First-principles data

When VTi$_{2}$WO$_{8}$ in Pmmm is calculated with DFT-PBE, the distance from O to its farthest first-shell neighbor is 2.026 Å.